Formula & Symmetry & Case & Functional & Remark & Result \\
\hline
CoPdS2 & P-6m2 & - & OFR2 & - & density of states within about 0.2 eV of the Fermi level 0.680 states/eV per atom; mean Fermi velocity 3.341 10⁵ m/s \\
In$_{5}$Sn$_{3}$ & P4/mmm, #123 & - & DFT (r2SCAN) & doubtful & density of states within about 0.2 eV of the Fermi level 0.412 states/eV per atom \\
HfNi$_{2}$Al$_{5}$ & I4/mmm, #139 & biaxially strained by -3% in the (001) plane & r2SCAN+rVV10 & - & density of states within about 0.2 eV of the Fermi level 0.258 states/eV per atom; energy relative to the unstrained cell 22.63 meV/atom; mean in-plane stress, positive in tension -9.022 GPa \\
Sr2Pt3LiAs4 & P-4m2 & - & DFT (LDA) & - & density of states within about 0.2 eV of the Fermi level 0.370 states/eV per atom \\
MnAu$_{3}$Cd & P2$_{1}$/m, #11 & - & r2SCAN+rVV10 & - & density of states within about 0.2 eV of the Fermi level 0.326 states/eV per atom; spin polarisation near the Fermi level -16.50 %; largest spin moment on one atom 4.352 μB \\
LaCoGe$_{3}$ & I4mm, #107 & biaxially strained by -2% in the (001) plane & DFT (r2SCAN) & - & density of states within about 0.2 eV of the Fermi level 0.329 states/eV per atom; energy relative to the unstrained cell 10.37 meV/atom; mean in-plane stress, positive in tension -4.520 GPa \\
Ta$_{2}$VWN$_{4}$ & P3m1, #156 & biaxially strained by -2.4% in the (0001) plane & DFT-PBEsol & - & density of states within about 0.2 eV of the Fermi level 0.233 states/eV per atom; energy relative to the unstrained cell 29.66 meV/atom; mean in-plane stress, positive in tension -20.56 GPa \\
MnFe$_{4}$Pt$_{3}$ & Pmm2, #25 & - & DFT (r2SCAN) & not the ground state & density of states within about 0.2 eV of the Fermi level 0.697 states/eV per atom; spin polarisation near the Fermi level -54.55 %; largest spin moment on one atom 3.568 μB \\